First-principles data

Q: What does VASP (PBEsol) give for Li-doped CdTe (10^17 cm⁻³) grown at 700 °C with an anion share of 0.1?
A: The log₁₀(p/cm⁻³) is 14.73, the decimal logarithm of the compensation charge density in cm⁻³ is 16.95, the solid solubility as log10(atoms/cm³) is 20.89 and the thermodynamic supersaturation is -0.713 eV.

Q: What does VASP (PBEsol with hybrid band edges) give for a solid solution of 20 mol% GaP in GaAs, Be-doped at a level of 10^17.23 cm⁻³, grown under hydrogen (10^−1 bar, 900 °C, anion share 0.57) and thermally annealed at 550 °C?
A: The log₁₀(p/cm⁻³) is 17.20.

Task: estimate the HSE06 defect energies in mass action result for aluminum-doped 4H-SiC with a doping concentration of 10^20.15 cm⁻³, annealed at 1200 °C after growth at 2200 °C, an anion share of 1 and a hydrogen pressure of 10^−1 bar (remark: hydrogen from H2 or its compound with the anion, whichever gives it the lower chemical potential).
Answer: log₁₀(p/cm⁻³) 19.14, decimal logarithm of the compensation charge density in cm⁻³ 17.12 and thermodynamic supersaturation -0.142 eV

Task: estimate the VASP (PBEsol with hybrid band edges) result for Si:Ga (N_Ga = 10^20.4 cm⁻³, T<sub>growth</sub> = 900 °C).
Answer: log₁₀(p/cm⁻³) 20.38, decimal logarithm of the compensation charge density in cm⁻³ 18.66, solid solubility as log10(atoms/cm³) 19.47 and thermodynamic supersaturation 0.452 eV

Task: estimate the VASP (PBEsol with hybrid band edges) result for WS2, doped with 10^20.7 cm⁻³ Nb, grown at 900 °C with anion share 1.
Answer: log₁₀(p/cm⁻³) 20.70 and thermodynamic supersaturation 0.299 eV

Q: What does VASP (PBEsol) give for Nb-doped MoS<sub>2</sub> (10^19.4 cm⁻³) grown at 1100 °C with an anion share of 0.9?
A: The log₁₀(p/cm⁻³) is 18.90, the E<sub>A</sub> − E<sub>V</sub> is 0.0980 eV, the solid solubility as log10(atoms/cm³) is 21.00 and the thermodynamic supersaturation is -1.02 eV.

Task: estimate the VASP (PBEsol with hybrid band edges) result for Be-doped GaP (10^17.2 cm⁻³) grown at 800 °C with an anion share of 0.35.
Answer: log₁₀(p/cm⁻³) 17.17, E<sub>A</sub> − E<sub>V</sub> 0.0392 eV, decimal logarithm of the compensation charge density in cm⁻³ 12.51 and thermodynamic supersaturation -0.831 eV

Task: estimate the VASP (PBEsol) result for CuGaSe<sub>2</sub>:Li (N_Li = 10^18.8 cm⁻³, T<sub>growth</sub> = 650 °C, anion share = 1, Cu share = 0.75).
Answer: log₁₀(p/cm⁻³) 20.94, decimal logarithm of the compensation charge density in cm⁻³ 19.49 and thermodynamic supersaturation -0.573 eV

Q: What does VASP (PBEsol) give for Na-doped SnS (10^19.95 cm⁻³) grown at 500 °C with an anion share of 0.98?
A: The log₁₀(p/cm⁻³) is 19.99, the decimal logarithm of the compensation charge density in cm⁻³ is 13.4 and the thermodynamic supersaturation is -0.216 eV.

Task: estimate the VASP (PBEsol with hybrid band edges) result for Cd-doped GaSe (10^17 cm⁻³) grown at 600 °C with an anion share of 1.
Answer: log₁₀(p/cm⁻³) 16.31, decimal logarithm of the compensation charge density in cm⁻³ 16.01, solid solubility as log10(atoms/cm³) 16.54 and thermodynamic supersaturation 0.156 eV

Task: estimate the HSE06 defect energies with mass action result for WSe<sub>2</sub> grown in a hydrogen ambient (10^−0.5 bar, 675 °C, anion share 0.6) with Nb at a doping level of 10^20 cm⁻³ and given a post-growth anneal at 650 °C.
Answer: log₁₀(p/cm⁻³) 19.28 and thermodynamic supersaturation -0.392 eV

Q: What does our DFT code (r²SCAN) give for germanium alloyed with 5% silicon and grown at 850 °C with 10^19.9 gallium atoms per cubic centimeter?
A: The log₁₀(p/cm⁻³) is 19.90.

Task: estimate the HSE (25% exact exchange, 33% in cubic BN) defect energies in mass action result for a diamond (C) crystal grown at a temperature of 1700 °C with 10^20.37 boron atoms per cubic centimeter.
Answer: log₁₀(p/cm⁻³) 19.77, solid solubility as log10(atoms/cm³) 19.82 and thermodynamic supersaturation 0.505 eV

Q: What does HSE (33% exact exchange) defect energies in mass action give for Na-doped SnSe (10^17.5 cm⁻³) grown at 480 °C with an anion share of 1?
A: The log₁₀(p/cm⁻³) is 18.94, the decimal logarithm of the compensation charge density in cm⁻³ is 13.87 and the thermodynamic supersaturation is -0.385 eV.

Q: What does our DFT code (r²SCAN) give for CuGaO2, doped with 10^20.48 cm⁻³ Mg, grown at 800 °C with anion share 0.75 and copper share 0.5?
A: The log₁₀(p/cm⁻³) is 19.46 and the decimal logarithm of the compensation charge density in cm⁻³ is 13.86.

Task: estimate the VASP (PBEsol with hybrid band edges) result for CuScO<sub>2</sub>:Mg (N_Mg = 10^19.85 cm⁻³, T<sub>growth</sub> = 835 °C, anion share = 1, Cu share = 0).
Answer: log₁₀(p/cm⁻³) 16.36 and thermodynamic supersaturation -0.289 eV

Task: estimate the VASP (PBEsol) result for BAs grown in a hydrogen ambient (10^−2 bar, 900 °C, anion share 1) with Be at a doping level of 10^16.5 cm⁻³ and given a post-growth anneal at 900 °C.
Answer: log₁₀(p/cm⁻³) 16.48, E<sub>A</sub> − E<sub>V</sub> 0.0454 eV and thermodynamic supersaturation -1.06 eV

Q: What does VASP (PBEsol with hybrid band edges) give for C-doped GaAs–5% AlAs (doping level 10^16.8 cm⁻³) annealed at 550 °C after growth at 550 °C in 10^−0.5 bar of hydrogen at anion share 0.65?
A: The log₁₀(p/cm⁻³) is 16.79, the decimal logarithm of the compensation charge density in cm⁻³ is 13.38, the solid solubility as log10(atoms/cm³) is 10.43 and the thermodynamic supersaturation is 1.26 eV.

Task: estimate the DFT code (r²SCAN) result for P-doped ZnTe (10^19.3 cm⁻³) grown at 1000 °C with an anion share of 0.23.
Answer: log₁₀(p/cm⁻³) 19.30 and thermodynamic supersaturation -0.624 eV

Q: What does VASP (PBEsol with hybrid band edges) give for silicon alloyed with 20% germanium and grown at 600 °C with 10^18.8 gallium atoms per cubic centimeter?
A: The log₁₀(p/cm⁻³) is 18.74 and the thermodynamic supersaturation is -0.0698 eV.

Q: What does VASP (PBEsol with hybrid band edges) give for Zn-doped GaAs (10^19.3 cm⁻³) grown at 500 °C with an anion share of 1?
A: The log₁₀(p/cm⁻³) is 19.27 and the thermodynamic supersaturation is 0.0382 eV.

Q: What does VASP (PBEsol with hybrid band edges) give for a solid solution of 35 mol% GaP in GaAs, Zn-doped at a level of 10^19.3 cm⁻³, grown under hydrogen (10^−1 bar, 1000 °C, anion share 0.6) and thermally annealed at 475 °C?
A: The log₁₀(p/cm⁻³) is 19.27, the E<sub>A</sub> − E<sub>V</sub> is 0.0303 eV and the thermodynamic supersaturation is -0.410 eV.

Task: estimate the VASP (PBEsol with hybrid band edges) result for ZnTe grown in a hydrogen ambient (10^0 bar, 930 °C, anion share 0.75) with P at a doping level of 10^17.25 cm⁻³ and given a post-growth anneal at 400 °C.
Answer: log₁₀(p/cm⁻³) 17.54, E<sub>A</sub> − E<sub>V</sub> 0.0447 eV, decimal logarithm of the compensation charge density in cm⁻³ 13.73 and thermodynamic supersaturation -0.618 eV

Q: What does VASP (PBEsol) give for Ge-doped GaAs (10^17.9 cm⁻³) grown at 1000 °C with an anion share of 0?
A: The log₁₀(p/cm⁻³) is 18.23, the E<sub>A</sub> − E<sub>V</sub> is 0.0284 eV and the thermodynamic supersaturation is -1.05 eV.